Calculations on the reaction Si-N + H2O → Si-OH + H-N of one molecule with one Si-N bond in amorphous Si2N2O (at one 1.75 Å bond picked as typical, with the attacked Si bonded to 4 N, and the leaving N to 3 Si at angles of 90° and 151° to the bond, at the transition state) with r2SCAN+rVV10 (remark: a learned potential made the glass) yield an imaginary frequency ν‡ with the rest of the glass network frozen of 691 cm-1, an interatomic distance from the attacked Si center to the leaving-group N of 2.74 Å, an internuclear distance r between the attacked silicon and the oxygen of the attacking molecule of 1.72 Å, an O(molecule)–H(transferred) distance of 1.00 Å and a leaving N–transferred H separation of 1.71 Å.